Computed values

r²SCAN run on Sc₈CN₃ in R3̄m, helium interstitial defect (Heᵢ) finished: interstitial helium binding energy = -1.80 eV, excess volume of the cell with one added He atom over the pristine cell = 4.7 Å3, ΔM_tot of the cell on adding one He atom = 0.00 Bohr magnetons